Simulation summary

Calculations on CoSrOTe in Cmcm with hybrid DFT (HSE06) yield a largest local spin magnetic moment μ_spin of 0.690 μ_B. With DFT-PBEsol, we obtain for GaIn2N3 in Pm a cell volume per atom of 14.0 A^3/atom. With DFT (r2SCAN), we obtain for YLuSi2O7 in C2 (-1.6% uniaxial strain along [001]) a longest center-to-vertex distance in the Y coordination polyhedron of 2.340 Å and an average transverse strain of 0.555 %. With DFT (r2SCAN), we obtain for Ca4V3RuO12 in I4/mmm a net magnetization of 0.02 μB/atom. Calculations on MnB2 (manganese diboride) in P6/mmm (+6.75% shear deformation between [11-20] and [0001]) with DFT-PBE (remark: not the ground state) yield a mean NN distance of 1.881 Å, a shortest B nearest-neighbour distance of 1.723 Å and a longest center-to-vertex distance in the B coordination polyhedron of 1.725 Å. With DFT-PBEsol, we obtain for α-B in R-3m (-2.4% biaxial strain in the (10-10) plane, other dimensions held) a directionally averaged hole effective mass (harmonic mean) of 0.267 mₑ, a total energy per atom referenced to zero strain of 16.33 meV atom⁻¹ and a direction-averaged in-plane stress σ_ip (positive for tension) of -15.87 GPa. As measured, unstrained B (β-rhombohedral, R-3m) has a hole mass of 1.8 m_e. Calculations on ordered Ge0.75Si1.25C in Pm (pressurized to 10 GPa) with DFT-PBE yield an a-axis length of 4.775 Å, a b of 2.878 Å, a lattice parameter c of 11.17 Å, a volumetric mass density of 4.399 g/cm3, a mean NN distance of 1.900 Å and a shortest Si nearest-neighbour distance of 1.825 Å. Calculations on a sheet of AgBiCl4 (on the lattice of NaBiCl4) with PW91 yield a theoretical min. direct gap of 1.702 eV. With hybrid DFT (HSE06), we obtain for LiNa2S3 in Amm2 a theoretical E_gap of 1.63 eV. With DFT-PBE, we obtain for BVO4 in I-4 (pressurized to 6 GPa) a cell volume per atom of 11.8 A^3/atom. Calculations on Si4C3Ge in P63mc (-4.5% axial strain in the [0001] direction) with hybrid DFT (HSE06) yield a theoretical E_gap of 0.28 eV. With DFT (LDA), we obtain for PdIrSi2 in Pmn21 a cell volume per atom of 14.0 A^3/atom. Calculations on TiSiCSn in R3m with rev-vdW-DF2 yield a ΔE_f of 0.25 eV per atom. Calculations on VTaLi2O6 in R3 with vdW-DF (remark: doubtful) yield an electron band mass of 2.19 mₑ. Calculations on CoAg in P-6m2 (-2.4% uniaxial strain along [11-20]) with DFT (LDA) yield a density of states within about 0.2 eV of the Fermi energy of 1.321 states/eV per atom, a mean Fermi velocity ⟨v_F⟩ of 2.619 10⁵ m/s, a degree of spin polarisation around E_F of -76.17 %, a largest local spin magnetic moment μ_spin of 1.623 μ_B, a total energy per atom referenced to zero strain of 4.671 meV atom⁻¹ and a σ_uniaxial (tensile > 0) of -5.104 GPa. With DFT-PBE, we obtain for BiNbLi2O6 in R-3 (+2.25% biaxial strain parallel to (0001), zero out-of-plane strain) a directionally averaged hole effective mass (harmonic mean) of 2.324 mₑ, a total energy per atom referenced to zero strain of 8.589 meV atom⁻¹ and a direction-averaged in-plane stress σ_ip (positive for tension) of 5.490 GPa. With DFT (LDA), we obtain for Co4B3 in C2/c a net magnetization of 0.07 μB/atom. With PBE+D3(BJ), we obtain for SnZrS3Se in P3m1 (pressurized to 1.5 GPa) a cell volume per atom of 22.0 A^3/atom. Calculations on Pb4Pt in Ccce (in the PtSn4 lattice) with rVV10 yield a density of states within about 0.2 eV of the Fermi energy of 0.375 states/eV per atom. With LAK, we obtain for YLiOTe in P3m1 an electron band mass of 0.84 mₑ. Calculations on Li2CuO2 in Imm2 with PBE+D3(BJ) (remark: doubtful: it includes the strain energy of another functional's geometry) yield a ΔE relative to the Immm configuration of 207.8 meV atom⁻¹. Calculations on GaBNSb in Pmn21 with PET-MAD-S 1.6 (machine-learned potential) yield a bulk modulus B of 111 GPa. With DFT (r2SCAN), we obtain for ZrSi2O6 in C2 (remark: doubtful: it includes the strain energy of another functional's geometry) a ΔE_f of -3.18 eV per atom. With optB88-vdW, we obtain for CuRuTaTi in F-43m a density of states within about 0.2 eV of the Fermi energy of 0.816 states/eV per atom and a mean Fermi velocity ⟨v_F⟩ of 2.635 10⁵ m/s.